DFT results

Within r²SCAN+rVV10, ethanethiol adsorbed on amorphous Si3N4 with 4.3 NH2 and 4.3 NH per nm² (1.16 nm² cell) (remark: one patch of a glass that a learned potential made; the slab has a lower form) is found to have a shortest distance from the molecule's H to the surface's N of 2.01 Å, a shortest distance from the molecule's S to the surface's H of 2.49 Å and a net Bader charge of the adsorbed molecule of -0.04 e.